Crystal; Space group; System; Theory; Remark; Result
amorphous InGaZnO₄ (a-InGaZnO₄); -; "O atom (bonded to 1 In, 1 Ga and 1 Zn; 2.48 Å from the defect) at interstitial H (charge -1; as H on metal; nearest metals Zn at 1.6 Å, Zn at 1.7 Å, Zn at 3.0 Å, Ga at 3.1 Å and Zn at 3.2 Å)"; HSE06 on r²SCAN geometries; "such values missed their lab check; a learned potential made the glass; usually not the lowest form at this charge"; ¹⁷O QCC (C_Q) 4.14 MHz
freestanding ZrO₂ membrane with (001) faces and 6 cation layers, derived from the polar oIII polymorph (Pca2_1); -; polar direction [001], 1×2 periodicity, 2 each of OH⁻/H⁺ adsorbed on the positive/negative surface, 2 Zr-site Al and 1 V_O, all per 53 Å² cell, dopants in the film's center; one-shot HSE06 on r²SCAN+rVV10 orbitals and geometries; "not checked against measurements; the doped film is only metastable"; Al incorporation energy with corundum as the source and monoclinic ZrO₂ as the sink 0.897 eV per Al
gaseous MgF(OH); -; name: fluoro(hydroxo)magnesium; ωB97X-D3(BJ); -; "harmonic normal-mode frequency no. 1 of 6 counted from the lowest 131 1/cm; harmonic normal-mode frequency no. 2 of 6 counted from the lowest 167 1/cm; harmonic normal-mode frequency no. 3 of 6 counted from the lowest 173 1/cm; harmonic normal-mode frequency no. 4 of 6 counted from the lowest 586 1/cm; harmonic normal-mode frequency no. 5 of 6 counted from the lowest 906 1/cm; harmonic normal-mode frequency no. 6 of 6 counted from the lowest 4088 1/cm"
the gas-phase dissociative ionization e⁻ + NbF → Nb⁺ + F + 2 e⁻; -; -; PBE0-D3(BJ)//ωB97X-D3(BJ); "not checked against measurements; an atom's spin-orbit lowering may be too small"; thermodynamic threshold energy at 0 K 12.57 eV
gas-phase reaction NHCl2 → NCl2 + H; -; -; PBE0-D3(BJ); not checked against measurements; "bond strength as the dissociation enthalpy at T = 298 K 316.0 kJ/mol; reaction entropy at 298 K and 1 bar 111 J/(mol K)"
zinc-blende SiGe; -; interstitial carbon (Cᵢ), ordered alloy, lowest-energy configuration for each charge state; r2SCAN; not checked against measurements; "relaxation volume in charge state +1 with the Fermi level at the valence band maximum 11.2 Å3; Ω_rel for q = +1 with E_F at the conduction-band minimum 8.4 Å3; minimum dE_f/dε over defect orientations for biaxial tensile strain in the (001) plane, q = +1, E_F at the VBM -153 meV/%; upper bound over defect orientations of the formation energy change per unit tensile biaxial strain in the (001) plane, charge +1, Fermi level at VBM 76 meV/%; lowest slope of formation energy vs. tensile strain among defect orientations, uniaxial stress along [110], charge +1, Fermi level at the valence band maximum -74 meV/%; formation energy change per unit tensile strain under [110] uniaxial stress, highest value over orientations, q = +1, E_F at the valence band maximum 93 meV/%"
bare monoclinic HfO2(001); -; "surface Hf atom (bonded to 4 O, and to Br of the adsorbate; 0.8 Å below the adsorbate-free surface's top heavy atom) beside reacted HBr (split into Br (on Hf) and H (on O)), coverage 0.95 per nm²"; HSE06 ΔSCF on r²SCAN+rVV10 geometries; "its lab check passed, but had no case like this; the surface is metastable, as it has a lower form; other products may be lower; less sure for a transition metal in a compound"; ΔBE(Hf 4f7/2) vs. the substrate peak -0.07 eV
the gas-phase ion-pair formation e⁻ + GaEtCl2 → GaEtCl⁺ + Cl⁻ + e⁻; -; -; PBE0-D3(BJ)//ωB97X-D3(BJ); not checked against measurements; thermodynamic threshold energy at 0 K 7.65 eV
amorphous indium zinc oxide with an atomic In:Zn ratio of 2:1; -; O atom (bonded to 4 In at 2.17 to 2.23 Å), no defects, quench #1; HSE06 on r²SCAN geometries; "such values missed their lab check; a learned potential made the glass"; ¹⁷O QCC (C_Q) -2.07 MHz
hexagonal LaPdPb; P-62m; r2SCAN-relaxed structure; HSE06 + Boltzmann transport with a constant relaxation time; "the same calculation in r2SCAN missed its lab check on Hall coefficients for a constant mean free path; so anisotropic that a polycrystal's value can lie far from the mean"; "ordinary R_H at 295 K (H ∥ a, low-field limit, negative if electron-like) 6.36 ×10⁻¹⁰ m³/C; low-field ordinary R_H (295 K, H ∥ c) -12.8 ×10⁻¹⁰ m³/C; direction-averaged ordinary low-field Hall coefficient R_H at 295 K (negative for electrons) -0.040 ×10⁻¹⁰ m³/C"
WF₆ adsorbed on α-quartz SiO₂(0001) with 9.7 × 10¹⁴ geminal silanols per cm²; -; molecular adsorption, coverage 0.70 nm⁻²; r²SCAN+rVV10; this method missed its lab check; adsorption energy, defined as E(adsorbate/surface) − E(surface) − E(free adsorbate) -0.34 eV
Si; -; iron–indium defect pair (Feᵢ–In_Si), charge +1, spin 2, about Cs symmetry, nucleus: Si with 4 Si at 2.36 Å, 5.93 Å from the atom with the most spin, mean of 2 alike; r²SCAN on HSE06 geometries; the isotropic part lacks core polarization; "²⁹Si a_iso -4.19 MHz; A_dip(²⁹Si) (A∥ = A_iso + 2A_dip) -0.64 MHz"
gaseous ZrCpMe; -; name: (cyclopentadienyl)(methyl)zirconium; PBE0-D3(BJ)//ωB97X-D3(BJ); "not checked against measurements; a ground state's spin is unsure"; "adiabatic electron affinity (AEA) 0.54 eV; negative-ion vertical detachment energy 0.56 eV"
reaction Ir(MeCp)(chd)(g) + 63/2 H2O2(g) → Ir(s) + 12 CO2(g) + 39 H2O(g); -; chd: 1,3-cyclohexadiene; RPBE//rev-vdW-DF2; this method missed its lab check, putting depositions too far uphill; "ΔE_rxn (electronic) -100.78 eV; Gibbs free energy of reaction at 200 °C and 1 bar partial pressure of each gas -113.42 eV; Gibbs free energy of reaction at 300 °C and 1 bar partial pressure of each gas -115.92 eV; Gibbs free energy of reaction at 400 °C and 1 bar partial pressure of each gas -118.35 eV"
insertion channel of the gas-phase SiH₂ + AlF₃ reaction leading to Al(SiH₂F)F₂; -; -; r²SCAN-D4//ωB97X-D3(BJ); the same calculation in ωB97M-V missed its lab check on activation energies; 298 K enthalpy of the transition structure for elementary step 2 of 2 on the singlet PES relative to infinitely separated reactants -156.6 kJ/mol
aqueous-phase conversion of [In(H₂O)₆]³⁺ to [In(C₃H₂O₄)(H₂O)₄]⁺ by uptake of C₃H₂O₄²⁻ and loss of 2 H₂O; -; ligand, in any protonation state: malonate; ωB97M-V/SMD//B3LYP-D4 with no outer waters; "this method missed its lab check; the method's mean absolute error on like measurements is 8.1 log units"; "log10 of the association constant at 25 °C 20.6; standard Gibbs free energy of reaction at 25 °C -117.6 kJ/mol"
aqueous-phase scission of the scandium–oxygen bond in Sc(OH)F(H₂O)-OSc(OH)₂(H₂O) (a molecular model for Sc₂O₃) by HF; -; 3 additional explicit waters, etchant concentration 1 mol L⁻¹, via initial coordination of the entering ligand to the metal, not the lowest route located; r²SCAN-D4/SMD//B3LYP-D4; "this method missed its lab check; the metal has fewer neighbors than in many solids, so may react far more easily than its film; the metal may hold too few waters; ωB97M-V's barriers on metals are below measured ones; forms with a further bridge, which can be much lower, were left out"; largest free energy barrier at 25 °C measured from the reactants or any preceding minimum 44.7 kJ/mol
Pca2₁ ZrO₂ with 3.12% Ca on cation sites, compensated by vacancies on 1.56% of O sites; -; ε = 0% (biaxial), (001) film, Zr₃₁CaO₆₃ SQS supercell, uniform P reversal, oxygen moving across the cation planes via a Pbcm structure; LDA; not checked against measurements; "ferroelectric switching barrier 136.0 meV per formula unit; relative energy of the reversed state (initial state = 0, dopants not redistributed) -0.1 meV per formula unit; spontaneous polarization P_s (half the switched charge along c) 65.4 μC/cm2"
gas-phase reaction ZrBr3 → ZrBr2 + Br; -; -; a collision-limit estimate on ωB97M(2)//PBE0-D3(BJ) with Lindemann falloff; "not checked against measurements; a ground state's spin is unsure"; common logarithm of an upper bound to k in s⁻¹ at 300 °C, N₂ bath gas at 100 Pa -26.2
cubic SiC; F-43m; P substituting for Si at the (111) coherent twin boundary, rotational twin, charge state +1; r2SCAN; -; "Q_Bader(P), site nearest the fault plane 2.46 e; shortest interatomic distance from P at the site adjacent to the fault plane (closest site) 1.824 angstrom; Bader charge of P far from the fault 2.50 e; P nearest-neighbour distance far from the fault plane 1.823 angstrom"
hydrogen interstitial close to the amorphous HfO₂/amorphous InGaZn₄O₇ interface; -; amorphous InGaZn₄O₇ layer, 5.8 Å away from interface 1, bonded to 1 oxygen when the charge is +1 and to 1 indium when it is -1; HISS; "one site in one model; shallow levels aren't counted"; charge state stable throughout the band gap of amorphous InGaZn₄O₇ 1 e
amorphous Ga₂O₃ (a-Ga₂O₃); -; "Ga atom (bonded to 5 O; 3.98 Å from the defect) at interstitial H (charge +1; as a hydroxyl; nearest metals Ga at 2.3 Å, Ga at 2.3 Å, Ga at 2.8 Å, Ga at 2.8 Å and Ga at 3.2 Å)"; r2SCAN; "such values missed their lab check; a learned potential made the glass"; "NQCC C_Q for Ga-71 18.2 MHz; asymmetry parameter of the nuclear quadrupole interaction 0.81"
gas-phase dissociation TiCpH → TiH + Cp; -; -; B2GP-PLYP-D3(BJ)//ωB97X-D3(BJ); not checked against measurements; bond dissociation energy D_0 4.50 eV
atomic O adsorbed on the clean GaAs(110) surface; -; coverage of 0.74 × 10¹⁴ cm⁻²; ωB97M-V//r²SCAN+rVV10; "the same calculation in r2SCAN+rVV10 missed its lab check; a bond of the surface opens"; "adsorption energy, defined as E(adsorbate/surface) − E(surface) − E(free adsorbate) -4.30 eV; E(adsorbate/surface) − E(surface) − ½E(O₂) -1.63 eV"
fluorinated monoclinic ZrO₂(-111) surface at a F coverage of 18.0 nm⁻²; -; reaction Zr(CH3)2* + 2 F* → Zr vacancy + ZrF2(CH3)2(g) at a top Zr atom (originally bonded to already come out onto the surface, 6.4 Å from its site, and has 6 F), rebuilt surface, 1.33 nm² simulation cell; rev-vdW-DF2//r²SCAN+rVV10; "not checked against measurements; includes a rearrangement of the surface; the surface has many rebuilt forms, and lower ones may exist; the surface is metastable, as it has a lower form"; E_des(etch product) 1.57 eV
dissociative (e,2e) reaction of gas-phase RuCl leading to Cl⁺ and atomic Ru; -; -; ωB97M-V//ωB97X-D3(BJ); "not checked against measurements; unsure, as CCSD(T) disagrees; includes a large, rough spin-orbit shift; an atom's spin-orbit lowering may be too small"; thermodynamic threshold energy at 0 K 16.93 eV
the reaction MoCl4* → MoCl3* + Cl* on Mo(110) precovered with 3.6 C2H5 per nm²; -; 1.12 nm² cell; harmonic transition-state theory on optB88-vdW//rev-vdW-DF2; "the same calculation in rev-vdW-DF2 missed its lab check on clean surfaces' barriers; it may split as it lands; may be too fast, as any rise to the separated fragments isn't counted; further bonds break past the saddle"; "log10 of the rate constant of the forward reaction in s⁻¹ at 200 °C 11.6; log10 of the rate constant of the forward reaction in s⁻¹ at 300 °C 11.7; log10 of the rate constant of the forward reaction in s⁻¹ at 400 °C 11.8"
cubic diamond (C); -; substitutional cerium dopant (Ce_C), electrically neutral; r2SCAN; -; Ce displacement from the ideal lattice site 0.00 angstrom
reactant-side complex (gas-phase protolysis, BCl₃ + CH₃OH → BCl₂OCH₃ + HCl); -; spin multiplicity 1; PW6B95-D3(BJ)//ωB97X-D3(BJ); not checked against measurements; enthalpy change from the free reactants at 298 K -44.0 kJ/mol
5-atom Ta cluster on a single sheet of h-BN; -; most stable cluster geometry obtained, surface reaction not included; rev-vdW-DF2; the same calculation in r2SCAN+rVV10 missed its lab check; "binding energy per atom relative to isolated adatoms (positive = bound) 4.39 eV; adatom detachment energy (one atom, final state an isolated adatom) 5.77 eV; formation energy per metal atom (reference: bulk metal) 3.17 eV; E_b/n relative to isolated gas-phase atoms (positive = bound) 5.08 eV; fragmentation energy, N → 3 + 2 atoms, both fragments adsorbed 5.53 eV"
the gas-phase dissociative electron attachment e⁻ + CF3CH2OH → CF3CHOH + H⁻; -; parent molecule: 2,2,2-trifluoroethanol; ωB97M-V//ωB97X-D3(BJ); not checked against measurements; thermodynamic threshold energy at 0 K 3.28 eV
decomposition HCHO* → CH₂* + O* over Si-terminated PtSi(011), indexed with b < a < c; -; -; rev-vdW-DF2; this method missed its lab check; "forward activation barrier from the adsorbed reactant 1.12 eV; TS energy vs. gas-phase reactant -0.89 eV"